Calculated properties

## interstitial O near the interface of amorphous SiO2 on amorphous InGaZnO4 (model 2), 4.0 Å into the amorphous InGaZnO4 from interface 2, bonded to 2 In + 1 Zn at charge +1, bonded to 2 In + 1 Zn at charge -2
HSE06 results
remark: one site in one model; a metastable level; the defect moves or rebonds away from this site; not converged with the cell's size; its depth differs with its charge; this method missed its lab check
(-1/-2) charge transition level above the VBM of amorphous InGaZnO4: 1.47 eV
separation between the amorphous InGaZnO4 conduction-band edge and the -1/-2 trap level, EC − Et: 1.15 eV
(-1/-2) charge transition level above the VBM of amorphous SiO2: 2.20 eV
separation between the amorphous SiO2 conduction-band edge and the -1/-2 trap level, EC − Et: 5.27 eV